We ran r²SCAN on orthorhombic BaIn [Pmma] and found that its permittivity at 633 nm (ε1) is 3.6 and its permittivity at 633 nm (ε2) is 20.
When orthorhombic TiRh2Pt5 [Pbam] is calculated with r²SCAN, the permittivity at 633 nm (ε1) is -17 and the permittivity at 633 nm (ε2) is 41.
We ran r²SCAN on rhombohedral Ca4ZrNb3N8 [R-3m] and found that its permittivity at 633 nm (ε1) is 5.0 and its permittivity at 633 nm (ε2) is 1.0.
When LaPd5Sb2 [Immm] is calculated with r²SCAN, the permittivity at 633 nm (ε1) is -2.9 and the permittivity at 633 nm (ε2) is 14.
When orthorhombic ErRuGe [Pnma] is calculated with r²SCAN, the permittivity at 633 nm (ε1) is 2.0 and the permittivity at 633 nm (ε2) is 17.
We ran r²SCAN on monoclinic Y4NiPt3 [Pm] and found that its permittivity at 633 nm (ε1) is -1.5 and its permittivity at 633 nm (ε2) is 16.
We ran r²SCAN+rVV10 on hexagonal AcPdSb [P6_3/mmc] and found that its permittivity at 633 nm (ε1) is 5.1 and its permittivity at 633 nm (ε2) is 20.
We ran r²SCAN+U on cubic GdNi2O4 [Fd-3m] and found that its permittivity at 633 nm (ε1) is 2.1 and its permittivity at 633 nm (ε2) is 6.5.
We ran r²SCAN on ScZr2Pd9 [P4/mmm] and found that its permittivity at 633 nm (ε1) is 34 and its permittivity at 633 nm (ε2) is 39.
When tetragonal YHf4Rh5 [P4/mmm] is calculated with r²SCAN, the permittivity at 633 nm (ε1) is -1.4 and the permittivity at 633 nm (ε2) is 11.
We ran r²SCAN on orthorhombic Y2Zn2Al [Cmmm] and found that its permittivity at 633 nm (ε1) is -2.4 and its permittivity at 633 nm (ε2) is 13.
We ran r²SCAN on PdSi3As2 [P1] and found that its permittivity at 633 nm (ε1) is 18 and its permittivity at 633 nm (ε2) is 21.
When orthorhombic Zr2Be2Tl [Cmmm] is calculated with r²SCAN, the permittivity at 633 nm (ε1) is 4.6 and the permittivity at 633 nm (ε2) is 19.
When ScRh2Sn [I4/mmm] is calculated with r²SCAN, the permittivity at 633 nm (ε1) is 6.8 and the permittivity at 633 nm (ε2) is 17.
We ran r²SCAN on tetragonal LaY2Al2 [P4/mbm] and found that its permittivity at 633 nm (ε1) is -3.1 and its permittivity at 633 nm (ε2) is 12.
We ran r²SCAN on tetragonal ordered IrGa0.75Al0.25 [P4/mmm] and found that its permittivity at 633 nm (ε1) is 2.4 and its permittivity at 633 nm (ε2) is 17.
We ran r²SCAN on hexagonal DyCuPb [P6_3mc] and found that its permittivity at 633 nm (ε1) is 11 and its permittivity at 633 nm (ε2) is 36.
We ran r²SCAN on rhombohedral La2Ni3Ru [R-3m] and found that its permittivity at 633 nm (ε1) is -3.2 and its permittivity at 633 nm (ε2) is 24.
We ran r²SCAN on orthorhombic VMoB3 [Cmcm] and found that its permittivity at 633 nm (ε1) is -7.1 and its permittivity at 633 nm (ε2) is 21.
We ran r²SCAN on cubic CoTi2S4 [Fd-3m] and found that its permittivity at 633 nm (ε1) is 5.2 and its permittivity at 633 nm (ε2) is 6.6.
We ran r²SCAN on cubic La4PdGa12 [Im-3m] and found that its permittivity at 633 nm (ε1) is -10 and its permittivity at 633 nm (ε2) is 34.
We ran r²SCAN on monoclinic Mg8Cu2Au [C2/m] and found that its permittivity at 633 nm (ε1) is -26 and its permittivity at 633 nm (ε2) is 17.
When CaPt5P2 [Immm] is calculated with r²SCAN, the permittivity at 633 nm (ε1) is 2.0 and the permittivity at 633 nm (ε2) is 17.
We ran r²SCAN on hexagonal Ca3Mg3In2Ga [P-62m] and found that its permittivity at 633 nm (ε1) is -10 and its permittivity at 633 nm (ε2) is 18.